Simulation summary

[DFT-PBEsol] rhombohedral AlIn3N7Sc3 (R3m): hole effective mass mh* harmonically averaged over directions = 0.524 m_0, G_Hill = 119.7 GPa, modulus of elasticity (Hill average) = 299.9 GPa, second-order elastic constant C11 = 387.4 GPa, second-order elastic constant C12 = 124.8 GPa
[DFT-PBEsol] Ga5AlSb6 (C222) (remark: doubtful: the gap is so narrow that the bands may be inverted): hole effective mass mh* harmonically averaged over directions = 0.039 m_0
[r2SCAN+D3(BJ)] tetragonal KLiNaSe4V (I-4): hole effective mass mh* harmonically averaged over directions = 1.793 m_0, maximum phonon frequency at Γ (simulation cell) = 372.3 cm^-1
[r2SCAN+rVV10] monoclinic GaI4Y (C2/m): hole effective mass mh* harmonically averaged over directions = 0.508 m_0
[DFT (r2SCAN)] rhombohedral Cd7S4Te3 (R3m) (remark: doubtful: the gap is so narrow that the bands may be inverted): hole effective mass mh* harmonically averaged over directions = 0.239 m_0
[DFT-PBEsol] triclinic In2S2SnTe3 (P1): hole effective mass mh* harmonically averaged over directions = 0.971 m_0, G_Hill = 7.07 GPa, modulus of elasticity (Hill average) = 18.59 GPa, maximum phonon frequency at Γ (simulation cell) = 320.8 cm^-1, polycrystalline Poisson's ratio ν (Hill average) = 0.315, polycrystalline P-wave velocity = 2.389 km/s
[DFT (r2SCAN)] orthorhombic C3Ge2Zr (Imm2): hole effective mass mh* harmonically averaged over directions = 0.660 m_0
[DFT (r2SCAN)] GaAlBN3 (Imm2): hole effective mass mh* harmonically averaged over directions = 0.633 m_0